Simulation summary

Compound	Functional	log10(ρc [Ω·cm²])
substitutional B on Si site 2 of plane 3, with 4 Si nearest neighbors, in sample 22 of an amorphous Ti0.50Si0.50 contact to Si	a tunnelling model on HSE06 with spin–orbit coupling	-9.31
arsenic replacing silicon at site 3 (surrounded by 6 Ti and 2 Si) in atomic plane 1 of sample 11 of an amorphous Ti0.50Si0.50 contact on silicon	a tunnelling model on HSE06 with spin–orbit coupling	-9.06
P for Ge in the film (site 3, with 5 Ti and 2 Ge as neighbours) at a contact of amorphous Ti0.50(Si,Ge)0.50 on Si0.5Ge0.5, sample 3	a tunnelling model on HSE06 with spin–orbit coupling	-8.49
substitutional S on Ge site 7 (3 Ti, 2 Ge and 1 Si neighbors) in plane 1 of the amorphous Ti0.50(Si,Ge)0.50/Si0.5Ge0.5 contact (wide sample 3)	a tunnelling model on HSE06 with spin–orbit coupling	-8.85